We ran r2SCAN on K2CoMnS4 [C222] and found that its formation energy is -0.94 eV atom⁻¹.

We ran r2SCAN+U on Zn7Mn2O9 [Cm] and found that its formation energy is -1.76 eV atom⁻¹.

When Zr2Al [Cmmm] is calculated with r2SCAN, the formation energy is -0.33 eV atom⁻¹.

We ran r2SCAN on LaHg2 [P6/mmm] (no spin) and found that its formation energy is -0.58 eV atom⁻¹.

When ScMn6Ga4Ge2 [P6/mmm] is calculated with r2SCAN, the formation energy is -0.23 eV atom⁻¹.

We ran r2SCAN on Na6Bi2Cl [P6_3/mcm] (no spin) and found that its formation energy is -0.64 eV atom⁻¹.

We ran r2SCAN on U4BeSi3 [Pmmn] and found that its formation energy is -0.28 eV atom⁻¹.

When Sr3Co3Te2O12 [R3] is calculated with r2SCAN+U, the formation energy is -1.95 eV atom⁻¹.

When BaNiF2 [Fm-3m] (no spin) is calculated with PBE, the formation energy is -1.65 eV atom⁻¹.

When Re2TcC [P-3m1] is calculated with PBE, the formation energy is -0.01 eV atom⁻¹.

We ran r2SCAN on KSb(BO3)2 [R-3] and found that its formation energy is -2.22 eV atom⁻¹.

We ran r2SCAN+U on La2VMoO6 [P2_1/c] and found that its formation energy is -3.10 eV atom⁻¹.

When Gd2AgAu2 [Immm] is calculated with r2SCAN, the formation energy is -0.66 eV atom⁻¹.

When Na2CdO2 [P2_1/c] is calculated with r2SCAN, the formation energy is -1.29 eV atom⁻¹.

We ran PBE on Li2CuAs [P6_3/mmc] and found that its formation energy is -0.53 eV atom⁻¹.

When CaNbF7 [Imma] is calculated with HSE06, the formation energy is -3.52 eV atom⁻¹.

We ran r2SCAN on NaLiTa2O6 [R3] (no spin) and found that its formation energy is -2.87 eV atom⁻¹.

When LiLuIn [P-62m] is calculated with r2SCAN, the formation energy is -0.38 eV atom⁻¹.

When KMnNO4 [R-3] is calculated with r2SCAN+U, the formation energy is -1.03 eV atom⁻¹.

When Cs2PdPb5 [Cmcm] is calculated with r2SCAN+rVV10, the formation energy is -0.27 eV atom⁻¹.

When VSiB [Cmcm] is calculated with r2SCAN, the formation energy is -0.60 eV atom⁻¹.

When o-CsCu5S3 is calculated with r2SCAN+rVV10, the formation energy is -0.48 eV atom⁻¹.

When LiAlB4 [P6/mmm] is calculated with r2SCAN, the formation energy is -0.15 eV atom⁻¹.

When KLaBiFeO6 [C2/m] is calculated with r2SCAN+U, the formation energy is -2.09 eV atom⁻¹.